[PBE+D3] CeLaTe6 (Amm2), sheet, 1 layer (remark: doubtful): near-Fermi-level density of states (DOS, window half-width ≈ 0.2 eV) = 0.674 states/eV per atom, spin polarization around the Fermi energy = 55.30 %
[r2SCAN] B19 TiPt, (100)-oriented surface, 13.7 Å film: near-Fermi-level density of states (DOS, window half-width ≈ 0.2 eV) = 0.822 states/eV per atom
[PBEsol] WNbSi4 (#141), (001)-oriented surface, 16.0 Å film: near-Fermi-level density of states (DOS, window half-width ≈ 0.2 eV) = 0.377 states/eV per atom
[PBE] L12 ScPt3 (Pm-3m), (111) surface, 9.2 Å film: near-Fermi-level density of states (DOS, window half-width ≈ 0.2 eV) = 0.962 states/eV per atom